First-principles data

HSE06 run on Cu2CdSiSeS3 (space group Pmn21), random alloy finished: calculated band gap with spin-orbit coupling = 2.12 eV, calculated gap bowing = 0.08 eV